Simulation summary

Task: estimate the r2SCAN+rVV10 result for Ge(100)-(2×1), with one H on each dimer atom (remark: a thin slab's edges, which may be those of its other face).
Answer: EV relative to E_vac -4.90 eV and conduction-band minimum (CBM) referenced to vacuum -3.59 eV

Task: estimate the r2SCAN+rVV10 result for bare diamond(100), with symmetric dimers (2×1) (remark: a thin slab's edges, which may be those of its other face).
Answer: EV relative to E_vac -5.89 eV and conduction-band minimum (CBM) referenced to vacuum -4.39 eV